DFT results

According to DFT (r2SCAN), N on Si's site with added H near the interface of pseudomorphic Si0.75Ge0.25 on Si(001) (depth in Si0.75Ge0.25 = 3.1 Å, relative to interface 1) (remark: one site in one model; not checked against measurements) has a H binding energy (positive if bound) relative to interstitial H 8.3 Å into Si0.75Ge0.25, Fermi level at the Si0.75Ge0.25 VBM of 1.91 eV, a binding energy (positive if bound) relative to interstitial H 8.3 Å into the Si0.75Ge0.25, Fermi level at mid-gap of Si0.75Ge0.25 of 2.13 eV and a binding energy (positive if bound) relative to interstitial H 8.3 Å into the Si0.75Ge0.25, Fermi level at the CBM of Si0.75Ge0.25 of 1.65 eV.